First-principles data

In1 Mg8 Rh2 (C2/m, #12) was studied in r2SCAN, where its ⟨V_Bader⟩(Mg) equals 8.7 Å^3, its ⟨V_Bader⟩(Rh) equals 52.2 Å^3 and its ⟨V_Bader⟩(In) equals 53.4 Å^3.

Ba1 Br6 La1 Tl1 (P3̄1c, #163) was studied in r²SCAN+rVV10, where its E_f equals -1.98 eV atom⁻¹.

Within r²SCAN+U, BiCrSbO6 (P42nm) is found to have a rigidity modulus of 84.3 GPa, an elastic modulus of 219 GPa, a Poisson ratio (ν) of 0.30, a density of 7.23 g/cm3, a bulk modulus of 180 GPa and an A^U of 1.6.

Within r²SCAN+U+rVV10, Cl6 Mn1 Ti1 (P3̄1m, #162) is found to have an E_f of -1.63 eV atom⁻¹.

BaPtSn2 (R-3m) was studied in r2SCAN, where its shortest Pt–Sn distance equals 2.77 Å and its shortest Ba–Sn distance equals 3.49 Å.

Au1 Ca3 Ni8 (R3m, #160) was studied in r2SCAN, where its μ0M equals 0.18 T and its P(EF) equals -63 %.

Within r²SCAN+rVV10, As1 Sb4 Se3 Y8 (R3̄m, #166) is found to have a bulk elastic modulus of 74 GPa.

Within r2SCAN, VCo2Al3 (P4/mmm) is found to have a plasma frequency of 2.81 eV, a square root of the mean-square Fermi velocity of 3.43 ×10⁵ m/s, a ρλ of 22.3 ×10⁻¹⁶ Ω m², a smallest principal plasma frequency of 1.99 eV, a maximum plasma frequency of 3.14 eV and a ρ × λ (best axis) of 18.5 ×10⁻¹⁶ Ω m².